We ran r²SCAN-D4//ωB97X-D3(BJ) on the gas-phase ion-pair formation e⁻ + Se2 → Se⁺ + Se⁻ + e⁻ (parent molecule: diselenium) (remark: not checked against measurements) and found that its thermodynamic threshold energy at 0 K is 11.39 eV.
When an O atom (neighbours Ga at 1.83 Å (which has 3 O), Ga at 1.87 Å (4 O), Zn at 2.02 Å (4 O); 3.07 Å from the defect) at an O vacancy (charge +1; the missing O was bonded to 3 Ga; nearest metals Ga at 1.7 Å, Ga at 1.9 Å, Ga at 2.6 Å, Ga at 3.4 Å and Zn at 3.4 Å) in amorphous phase of In-Ga-Zn-O with 1:2:1 cation stoichiometry is calculated with LAK on r²SCAN geometries (remark: a learned potential made the glass; this form is never the stable one in HSE06), the integrated s spin density within the atom's PAW sphere is 0.004 electrons and the α minus β p-electron population in the atom's PAW sphere is 0.075 electrons.
When the second transition state in the aqueous cleavage of the B-O bond of B(OH)2-OPO(OH)2 (a cluster model of borophosphosilicate glass) by F⁻ (3 further explicit waters, etchant at 1 mol/L, associative path; at this point: B-O breaks) is calculated with B3LYP-D4/C-PCM, the B–O distance to the leaving group is 2.117 Å and the imag. freq. (abs. value) is 138 cm-1.
When a C atom (bonded to 2 H, O and C) of intact adsorbed BuOH on hydroxylated monoclinic HfO2(-111) surface (2.3 terminal OH/nm², 2.3 bridging OH/nm²) (coverage 0.76 per nm²) is calculated with HSE06 ΔSCF on r²SCAN+rVV10 geometries (remark: its lab check passed, but had no case like this), the C 1s core ionization energy (relative to the vacuum level of the surface with no adsorbate, calibrated using one experimental peak) is 291.89 eV.
We ran ωB97M-V/C-PCM//B3LYP-D4 on the aqueous cleavage of the Si-C bond of Si(OH)2F-CH2SiH3 (a cluster model of SiC or SiCO) by water (3 further explicit waters, in pure water, associative path) (remark: this method missed its lab check; the change with temperature is unreliable) and found that its log10 of the Eyring rate constant per bond (s⁻¹) in pure water at 80 °C is -14.7 and its log10 of the Eyring rate constant per bond (s⁻¹) in pure water at 160 °C is -11.3.
We ran HSE06 on r²SCAN geometries on an O atom (bonded to 1 In and 2 Ga; 3.05 Å from the defect) at an O vacancy holding two H (charge 0; as two H on metals; the missing O was bonded to 1 In and 2 Ga; nearest metals Ga at 1.6 Å, In at 2.2 Å, Ga at 2.5 Å, Zn at 2.9 Å and Ga at 3.6 Å) in low-density a-InGaZnO4 (ρ = 5.53 g/cm³) (remark: such values missed their lab check; a learned potential made the glass) and found that its C_Q(¹⁷O) is 3.54 MHz.
We ran HSE06 (relaxed in HSE06) on interstitial O in a non-crystalline In-Ga-Zn mixed oxide (In:Ga:Zn = 5:1:3 by moles of metal) (at a site where it rests at charge 0 as a peroxide ion, with O bonded to Zn at 2.03 Å, In at 2.18 Å, In at 2.65 Å, and O bonded to In at 2.10 Å, In at 2.16 Å) (remark: a learned potential made the glass; not checked against measurements, and a related check on crystals missed; one site in one model) and found that its effective two-electron correlation energy (U_eff) is -0.43 eV.
When an F atom (bonded to Ge) of intact adsorbed GeF4 on α-cristobalite SiO2(101) surface with 4.9 single silanol groups per nm² (coverage 0.61 per nm²) is calculated with r²SCAN+rVV10 (remark: at best metastable, as a reacted form is lower), the bond distance R(F–Ge) is 1.71 Å and the height z (z = 0 at the top heavy atom of the adsorbate-free surface) is 3.4 Å.
We ran HSE06 on r²SCAN geometries on an In atom (bonded to 5 O at 2.07 to 2.13 Å) in amorphous phase of In-Ga-Zn-O with 2:1:2 cation stoichiometry (defect-free, quenched sample 4) (remark: such values missed their lab check, which had only other elements; a learned potential made the glass) and found that its ¹¹⁵In quadrupolar coupling constant C_Q is 217 MHz.
When the reaction N-H* + Ru(EtCp)(dmpd) → N-Ru(dmpd)* + EtCpH (Ru(EtCp)(dmpd) = (2,4-dimethylpentadienyl)(ethylcyclopentadienyl)ruthenium) at a full inhibitor layer of acetic acid (bound by AcOH + NH2* → C2H3O2* + NH3; 4.3 per nm²) on a-Si3N4 with 4.3 NH2/nm² and 4.3 NH/nm² (1.16 nm² cell) is calculated with HSE06-D3(BJ)//r²SCAN+rVV10 (remark: not checked against measurements; its edge-sharing tetrahedra may be unusually reactive; one patch of a glass that a learned potential made; the slab has a lower form), the energy of the separated products relative to the separated reactants is 2.31 eV.
When the gas-phase dissociation InH(NMe2)2⁺ → In(NMe2)2⁺ + H is calculated with ωB97M-V//ωB97X-D3(BJ) (remark: not checked against measurements; a ground state's spin is unsure), the 0 K dissociation energy is 2.25 eV.
We ran transition-state theory on r²SCAN+rVV10 on the reaction [C2H5O]* + MoCl5 → Cl* + [C2H5O]MoCl4 at a full inhibitor layer of ethanol (bound by EtOH → C2H5O* + ½ H2; 6.7 per nm²) on clean (110) facet of W (1.48 nm² cell, gas at 10 Pa) (remark: not checked against measurements; each molecule is taken to wait as the bound ion; other bonds change too; the separated products may be too high; with estimated vibrations) and found that its Ea for desorption of the gaseous product (Arrhenius, 400 °C) is 1.49 eV, its log10 A (s⁻¹) for desorption of the gaseous product at 400 °C is 20.2 and its 400 °C desorption rate constant of the gaseous product, as log10(k/s⁻¹) is 9.0.